We ran HSE06 hybrid DFT on a substitutional chromium impurity at the gallium site in zinc-blende GaP (charge -1, 4 unpaired electrons) (remark: rough, as its electronic state depends on the k-points) and found that its distance from Cr to P (the 4 nearest P) is 2.40 Å and its stretching force constant between Cr and P (the 4 nearest P) is 6.3 eV/Å².